With r2SCAN, we obtain for Bi₂O₃ (bismuth(III) oxide) (R3̄c) (spin polarization neglected) a calculated bandgap energy of 2.60 eV. In the lab, Bi2O3 (P21/c) shows a band gap of 2.8 eV (approximate).

Calculations on Rh₂Ga₂Ge (P4̄c2) with PBE yield a D_calc of 8.78 g/cm^3, an E_compound − E_competing phases of 12 meV per atom, an atomisation energy per atom of 4.62 eV atom⁻¹ and a total DOS at the Fermi energy of 0.17 per eV per atom.